Calculated properties

Ga-for-Si substitution at plane 2, site 1 (4-fold coordinated by Si) in a-Ti0.50Si0.50-on-Si contact sample 23 by r2SCAN → volume added by the dopant -0.157 Å³, energy left once the dopant is taken out 0.00012 eV, volume change left once the dopant is taken out, in size 0.032 Å³
substitutional As on Si site 2 (1 Ge and 3 Si neighbors) in layer 4 of the a-Ti0.50(Si,Ge)0.50/Si0.5Ge0.5 interface (sample 9) by r2SCAN → volume added by the dopant 8.56 Å³, energy left once the dopant is taken out 0.0033 eV, volume change left once the dopant is taken out, in size 0.81 Å³
substitutional P on Si site 4 (6 Ni neighbors) in the amorphous Ni0.50Si0.50 contact film on Si (sample 2) by r2SCAN → volume added by the dopant 0.920 Å³, energy left once the dopant is taken out 0.00081 eV, volume change left once the dopant is taken out, in size 0.47 Å³
B for Si in plane 5 (site 4, with 4 Si as neighbours) at a contact of amorphous Ti0.33Si0.67 on Si, sample 4 by r2SCAN → volume added by the dopant -9.28 Å³, energy left once the dopant is taken out 0.0021 eV, volume change left once the dopant is taken out, in size 0.070 Å³
amorphous Ni0.50(Si,Ge)0.50 contact on Si0.5Ge0.5 (sample 3) with P in place of the plane-1 Si atom at site 3 (adjacent to 3 Ni, 2 Ge and 1 Si) by r2SCAN → volume added by the dopant -2.61 Å³, energy left once the dopant is taken out 0.0019 eV, volume change left once the dopant is taken out, in size 0.074 Å³
Ga for Ge in plane 5 (site 3, with 3 Ge and 1 Si as neighbours) at a contact of amorphous Ti0.50(Si,Ge)0.50 on Si0.5Ge0.5, sample 9 by r2SCAN → volume added by the dopant -3.33 Å³, energy left once the dopant is taken out 0.00085 eV, volume change left once the dopant is taken out, in size 0.38 Å³
amorphous Ti0.62(Si,Ge)0.38 contact on Si0.5Ge0.5 (sample 1) with P in place of the plane-1 Si atom at site 3 (adjacent to 2 Ti, 1 Ge and 2 Si) by r2SCAN → volume added by the dopant -1.94 Å³, energy left once the dopant is taken out -6e-05 eV, volume change left once the dopant is taken out, in size 0.022 Å³
As for Si in the film (site 13, with 6 Ti and 2 Si as neighbours) at a contact of amorphous Ti0.50Si0.50 on Si, sample 6 by r2SCAN → volume added by the dopant 1.34 Å³, energy left once the dopant is taken out 0.0011 eV, volume change left once the dopant is taken out, in size 0.17 Å³
In_Si defect coordinated to 1 Ti and 4 Si at site 4 in plane 3 of Si/a-Ti0.50Si0.50 junction sample 9 by r2SCAN → volume added by the dopant 9.02 Å³, energy left once the dopant is taken out 5e-05 eV, volume change left once the dopant is taken out, in size 0.012 Å³
S_Si defect coordinated to 1 Ti and 4 Si at site 1 in plane 2 of Si/a-Ti0.50Si0.50 junction sample 11 by r2SCAN → volume added by the dopant 6.16 Å³, energy left once the dopant is taken out 0.00089 eV, volume change left once the dopant is taken out, in size 0.064 Å³
S for Ge in plane 2 (site 3, with 2 Ge and 2 Si as neighbours) at a contact of amorphous Ti0.50(Si,Ge)0.50 on Si0.5Ge0.5, wide sample 1 by r2SCAN → volume added by the dopant -1.14 Å³, energy left once the dopant is taken out 0.0022 eV, volume change left once the dopant is taken out, in size 0.27 Å³
substitutional Se on Ge site 3, coordinated by 1 Ti, 2 Ge and 1 Si, in atomic layer 1 of the Si0.5Ge0.5/amorphous Ti0.33(Si,Ge)0.67 interface (sample 2) by r2SCAN → volume added by the dopant 4.23 Å³, energy left once the dopant is taken out -0.00047 eV, volume change left once the dopant is taken out, in size 0.11 Å³
Se for Si in the film (site 1, with 4 Ti and 3 Si as neighbours) at a contact of amorphous Ti0.50Si0.50 on Si, wide sample 1 by r2SCAN → volume added by the dopant 8.16 Å³, energy left once the dopant is taken out -4e-05 eV, volume change left once the dopant is taken out, in size 0.072 Å³